Calculated properties

DFT-PBEsol gives zinc-blende Si0.5Ge0.5 a volume per atom of 21.7 A^3/atom.